Simulation summary

When thermal ALD TiSi2 from TiCl4 + SiH4 (in that order) on Si/Ti-terminated C54-TiSi2(131), a < b < c convention (doses: 10 Pa for 2 s then 100 Pa for 10 s, with 5 s purges) is calculated with a mean-field microkinetic model on r²SCAN+rVV10//rev-vdW-DF2 (worse than guessing on published processes) (remark: this model missed its lab check; some by-products' volatility is assumed; saturation is unsure, as dense layers rebuild the surface; no growth of TiSi2; that may be false, as this functional puts deposition too far uphill), the net Si growth per cycle (400 °C) is 0.00 atoms/nm² and the net Ti growth per cycle (400 °C) is 0.00 atoms/nm².

We ran a mean-field microkinetic model on rev-vdW-DF2 (worse than guessing on published processes) on thermal ALD of Ti5Si3 on Si/Ti-terminated Ti5Si3(0001) from Ti(N(CH3)2)2Cl2, then SiHCl3, then H2 (doses: 10 Pa for 2 s then 100 Pa for 10 s then 100 Pa for 10 s, with 5 s purges) (remark: this model missed its lab check; growth from the precursor alone may be false; the model has no sink for the precursor's carbon, so any that stays limits growth; some by-products' volatility is assumed; no growth of Ti5Si3; that may be false, as this functional puts deposition too far uphill) and found that its net Si growth per cycle (200 °C) is -0.035 atoms/nm² and its net Ti growth per cycle (200 °C) is -0.058 atoms/nm².